Simulation summary

RaTe2 [#15]; r²SCAN+rVV10; calculated band gap: 0.60 eV
IrMg2MnO6 [#146]; HSE06; calculated band gap: 0.61 eV
Gd8O8Sn3 [#12]; HSE06; calculated band gap: 0.00 eV
Co2H12Ra3 [#164]; HSE06; calculated band gap: 4.14 eV
Am2O8P2Sr [#166]; HSE06; calculated band gap: 2.53 eV
ordered NbIrGe0.5Si0.5 [#6]; HSE06; calculated band gap: 1.20 eV
AcAgS2 [#113]; r²SCAN+rVV10; calculated band gap: 1.62 eV
RaSb2Th [#166]; HSE06; calculated band gap: 0.37 eV
HfZrPd2Sn2 [Pm]; HSE06; calculated band gap: 0.61 eV
LiCr(CO3)(SO4) [P21]; HSE06; calculated band gap: 4.83 eV
ordered Cs1.5Rb0.5KBi [#156]; r²SCAN+rVV10; calculated band gap: 0.29 eV
AuNpCl6 [P-1]; HSE06; calculated band gap: 1.93 eV
KO6SrWY [#216]; HSE06; calculated band gap: 3.97 eV
Rh2Te [#62]; r2SCAN; calculated band gap: 0.00 eV [measured: Rh2Te (phase not stated): band gap = 0 eV (a metal, no gap)]
YCo2GeSi [I4mm]; r2SCAN; calculated band gap: 0.00 eV
NdMnSbO [P4/nmm]; HSE06 (remark: 4f levels left out); calculated band gap: 1.09 eV
Au3Bi4Sm3 [#220]; HSE06 (remark: 4f levels left out); calculated band gap: 0.77 eV
Ag2SnSe3 [Fdd2]; r²SCAN+rVV10; calculated band gap: 0.37 eV [measured: Ag2SnSe3 (phase not stated): band gap = 0.81 eV (293 K, photoelectric gap, photoconductivity)]
LiMn2Se6Zr [#164]; HSE06; calculated band gap: 0.00 eV
Ba2CeNpS6 [P21/c]; HSE06; calculated band gap: 2.04 eV
In4K [#139]; r2SCAN; calculated band gap: 0.00 eV
MgRb2Sb2Tl [#72]; HSE06; calculated band gap: 0.00 eV
Ca2In3Y2 [#166]; r2SCAN; calculated band gap: 0.00 eV
Ti2Rh9Pd [P4/mmm]; r2SCAN; calculated band gap: 0.00 eV
PbTcO4I [C2/m]; HSE06; calculated band gap: 1.88 eV
Ce2P6PuTh3 [#12]; r2SCAN; calculated band gap: 0.00 eV
C9H8MnO8 [#2]; HSE06; calculated band gap: 3.55 eV
NaPdAlF6 [P-31c]; HSE06; calculated band gap: 4.19 eV
Cd3Th [#194]; r2SCAN; calculated band gap: 0.00 eV
Am2SnS5 [Pbam]; HSE06; calculated band gap: 0.33 eV
CuPdTe3 [P21/m]; HSE06; calculated band gap: 0.00 eV
Cl2F5K3Zn2 [#139]; HSE06; calculated band gap: 6.04 eV